Simulation summary

r2SCAN meta-GGA gives a neutral vanadium vacancy defect (site 1 of 2) in trigonal HfNb₃V₂N₆ [P3m1] (48-atom cell, from the pure elements) a defect formation energy of 3.2 eV.